DFT results

(100)-oriented Hf2TiN3 surface (space group P2_1/m), film thickness 10.8 Å by r2SCAN meta-GGA -> surface energy γ 2.62 J/m²
LaAgCuGe2 (space group I-4m2), (100) surface, 8.5 Å film by r2SCAN meta-GGA -> surface energy γ 1.27 J/m²
V4Ni2P3 (space group Amm2), (010) surface, 20.9 Å film by r2SCAN meta-GGA -> surface energy γ 2.18 J/m²
(11-20)-oriented VTlF2 surface (space group R-3m), film thickness 6.5 Å by r2SCAN+D3(BJ)-ATM (remark: doubtful: it includes the strain energy of another functional's geometry) -> surface energy γ 0.75 J/m²
HfS (hafnium monosulfide) (space group I4_1md), (110) facet, film thickness 17.9 Å by DFT-LDA (remark: doubtful: it includes the strain energy of another functional's geometry) -> surface energy γ 2.12 J/m²
(110)-oriented full-Heusler ScPd2Sn surface, film thickness 9.2 Å by r2SCAN meta-GGA -> surface energy γ 1.23 J/m²
(100)-oriented Rh3Sn surface (space group I4/mmm), film thickness 7.9 Å by DFT (PBEsol) -> surface energy γ 1.97 J/m²
(110)-oriented NbW2Mo surface (space group F-43m), film thickness 6.7 Å by HSE12 (remark: doubtful: it includes the strain energy of another functional's geometry) -> surface energy γ 3.63 J/m²
(11-20)-oriented Hf6NO surface (space group R-3), film thickness 11.0 Å by HISS (remark: doubtful: it includes the strain energy of another functional's geometry) -> surface energy γ 2.85 J/m²
(11-20)-oriented Nb4SnC2S surface (space group P-6m2), film thickness 6.5 Å by HSE06 hybrid DFT (remark: doubtful: it includes the strain energy of another functional's geometry) -> surface energy γ 2.16 J/m²
(110)-oriented Ag4CuAl3 surface (space group P2/m), film thickness 12.3 Å by DFT (PBEsol) -> surface energy γ 0.96 J/m²
(11-20)-oriented BaSbAs surface (space group P3m1), film thickness 9.6 Å by DFT (PBEsol) -> surface energy γ 0.43 J/m²
(100)-oriented Zr5FePt2 surface (space group Pbam), film thickness 10.7 Å by DFT (PBEsol) -> surface energy γ 1.61 J/m²
(100)-oriented Sc2Pd2Sn surface (space group P4/mbm), film thickness 15.0 Å by r2SCAN meta-GGA -> surface energy γ 1.44 J/m²
(10-10)-oriented ZrCuAl surface (space group P-62m), film thickness 17.0 Å by DFT (PBEsol) -> surface energy γ 2.22 J/m²
(100)-oriented La4SnSe3 surface (space group I4/mmm), film thickness 15.4 Å by HISS (remark: doubtful: it includes the strain energy of another functional's geometry) -> surface energy γ 0.54 J/m²
(100)-oriented ordered InAs0.5Sb0.5 surface (space group P4/nmm), film thickness 8.5 Å by HISS (remark: doubtful: it includes the strain energy of another functional's geometry) -> surface energy γ 0.37 J/m²
(001)-oriented Ta2Ru surface (space group I4/mmm), film thickness 9.7 Å by r2SCAN+SOC -> surface energy γ 3.86 J/m²
(001)-oriented NaIBr3 surface (space group P-1), film thickness 16.1 Å by HSE06 hybrid DFT (remark: doubtful: it includes the strain energy of another functional's geometry) -> surface energy γ 0.01 J/m²
(110)-oriented Cs2GeBr6 surface (space group Fm-3m), film thickness 15.1 Å by DFT (PBEsol) -> surface energy γ 0.10 J/m²
(100)-oriented TiPd5Cu2 surface (space group I4/mmm), film thickness 9.8 Å by HSE06 hybrid DFT (remark: doubtful: it includes the strain energy of another functional's geometry) -> surface energy γ 1.64 J/m²
Ga2SnBi2 (space group I4/mmm), (101) surface, 3.7 Å film by PBEsol+D3 (remark: doubtful: it includes the strain energy of another functional's geometry) -> surface energy γ 0.73 J/m²
(010)-oriented La3In2Ga2 surface (space group C2/m), film thickness 10.4 Å by DFT (PBEsol) -> surface energy γ 1.02 J/m²
Pd8Al2Sb (space group C2/m), (100) surface, 13.2 Å film by DFT (PBEsol) -> surface energy γ 1.78 J/m²